{"compound": "Si dangling bond (three O back bonds) near the SiO2/Si(001) interface (model 2)", "system": "2.6 Å into the amorphous SiO2 from interface 1, total charge 0, reaction: among the atoms of Si• + HCl, a step that breaks H-Cl and Si-H and forms Si-H and Si-Cl", "method": "DFT-HSE06", "remark": "one path at one site in one model; the dangling bond's spin starts on another atom; not checked against measurements", "energy of the initial state with respect to the neutral dangling bond plus free HCl [eV]": -0.35, "FS energy referenced to the separated reactants, neutral dangling bond and gas-phase HCl [eV]": 0.08, "E(separated products) − E(separated reactants) [eV]": 0.06}